{"formula": "C–N bond scission of adsorbed CN to C* and N* on Ru(10-11)", "xc": "harmonic transition-state theory on optB88-vdW//rev-vdW-DF2", "remark": "the same calculation in rev-vdW-DF2 missed its lab check on barriers", "log10 of the forward rate constant in s⁻¹ (200 °C)": -0.3, "log10 of the forward rate constant in s⁻¹ (300 °C)": 2.0, "log10 of the forward rate constant in s⁻¹ (400 °C)": 3.7, "log10 of the backward rate constant in s⁻¹ (300 °C, per site at unit coverages)": -5.3}
{"formula": "Mo(C2H5)F3* fragmentation step giving MoF3* + C2H5* on an Mo(110) slab", "xc": "harmonic transition-state theory on r2SCAN+rVV10//rev-vdW-DF2", "remark": "the same calculation in rev-vdW-DF2 missed its lab check on barriers", "log10 of the forward rate constant in s⁻¹ (200 °C)": 7.1, "log10 of the forward rate constant in s⁻¹ (300 °C)": 8.1, "log10 of the forward rate constant in s⁻¹ (400 °C)": 8.9, "log10 of the backward rate constant in s⁻¹ (300 °C, per site at unit coverages)": 5.9}
{"formula": "RhH(CO)4* fragmentation step giving RhH(CO)3* + CO* on an Rh(111) slab", "xc": "harmonic transition-state theory on optB88-vdW//rev-vdW-DF2", "remark": "the same calculation in rev-vdW-DF2 missed its lab check on barriers; a bond is so stretched that an adsorbate may be little more than its pieces; the barrier may be far too high, as the path may not begin at the reactant's lowest pose; it probably has a faster way to split", "log10 of the forward rate constant in s⁻¹ (200 °C)": 9.0, "log10 of the forward rate constant in s⁻¹ (300 °C)": 9.6, "log10 of the forward rate constant in s⁻¹ (400 °C)": 10.1}
{"formula": "the reaction H2* → 2 H* on Ir(211)", "xc": "harmonic transition-state theory on optB88-vdW//rev-vdW-DF2", "remark": "the same calculation in rev-vdW-DF2 missed its lab check on barriers; it probably has a faster way to split; the saddle is mainly another motion than the bond's breaking", "log10 of the forward rate constant in s⁻¹ (200 °C)": 10.1, "log10 of the forward rate constant in s⁻¹ (300 °C)": 10.3, "log10 of the forward rate constant in s⁻¹ (400 °C)": 10.5, "log10 of the backward rate constant in s⁻¹ (300 °C, per site at unit coverages)": 1.5, "log10 of the reaction probability per collision from the gas (300 °C)": -1.1}